r²SCAN+rVV10 run on (H3O)2GeF6·2H2O [P2_1/c] finished: hole mass (along c) = 2.8 m_e, hole mass (along b) = 10 m_e
r²SCAN+rVV10 run on PbGa2NpCl8 [P2/m], 237Np Mössbauer spectrum finished: isomer shift against NpAl2 (Np) = -3 mm/s
r²SCAN run on InGa4Bi [F-43m] finished: states at the Fermi level = 0.50 per eV per atom
r²SCAN run on CaPd7Bi2 [I4/mmm] finished: nearest neighbours (Pd–Bi) = 2.74 Å, nearest neighbours (Ca–Pd) = 2.86 Å